Computed values

At the r2SCAN+rVV10 level, α-Al2O3 (R-3c) shows a total magnetic moment per atom of 0.00 μ_B/atom. At the PBEsol level, SiC: 4H-SiC with 2 Cl and 1 H added, in charge state +2, structure 57a040 shows a total energy change from the initial state of -2.24 eV. According to r2SCAN+rVV10, CdGaI3 (0001) (R-3, #148) has a surface energy σ of 0.16 J/m². According to r2SCAN meta-GGA, hexagonal YGaO3 (P63cm, #185) has an Eb (hydrogenic donor) of 47.15 meV, a hydrogenic donor radius of 12.2 Å and an effective static dielectric constant seen by a point charge of 12.3.